Simulation summary

Within PBEsol, ScV3O6 (R3, #146) is found to have a bulk modulus of 225 GPa.